Within r2SCAN, Na2LiCuO2 in P4_2/mnm, #136 is found to have an energy above the hull (EAH) of 34 meV atom⁻¹, an E_coh per atom of 3.58 eV atom⁻¹ and a mass density of 3.04 g/cc.